## otherwise H-covered Si(110), band of the symmetric Si-Cl stretch of Cl bonded to Si (one mode per cell) at the reacting site after the step SiH2Cl2(g) → SiHCl2* + H* (at two bonded surface atoms (bare Ge and bare Ge)), 1.3 nm² cell
r²SCAN+rVV10 results
remark: not checked against measurements; this method's intensities are noisy on Si and Ge, and weak ones by twofold or more; the product may have lower forms
integrated IR absorption intensity per cell, polarised along the surface normal: 39 km/mol

## α-cristobalite SiO2(101) with 4.9 single silanols per nm², band of the skeletal bend at Zr bonded to three Cl and two O (mixed with the torsion of OH bonded to Si; Hf-O stretch of OH bonded to Hf and Zr; one mode per cell) at the reacting site after the step Hf-O-H* + ZrCl4 → Hf-O-ZrCl3* + HCl (earlier: HfCl4 binds at O-H and loses Cl as HCl, then H2O replaces the grafted group's Cl with OH, releasing HCl (three times)), 1.6 nm² cell
rev-vdW-DF2 results
remark: not checked against measurements; the product may have lower forms
integrated IR absorption intensity per cell, polarised along the surface normal: 1.6 km/mol